Q: What does r2SCAN meta-GGA give for Pb₄GeSe₃Te₂ in R3̄m (on the lattice of Pb4SnSe3Te2)?
A: The theoretical energy band gap is 0.65 eV.

Q: What does DFT (PBEsol) give for SnZnSe2 in I-42d?
A: The crystallographic density Dx is 5.797 g cm⁻³, the mean NN distance is 2.559 Å, the unit cell dimension a is 6.969 Å, the c lattice constant is 8.068 Å and the ⟨dNN⟩ (Sn site, 4-fold coordination) is 2.911 Å.

Q: What does HSE06 hybrid DFT give for PbZn3SSe3 in Pmm2?
A: The average volume per atom is 25.6 Å³ per atom.

Task: estimate the r2SCAN meta-GGA result for Hf3FeRh2 in P4/mmm (+2.4% biaxial strain in the (001) plane, other dimensions held).
Answer: theoretical energy band gap 0.00 eV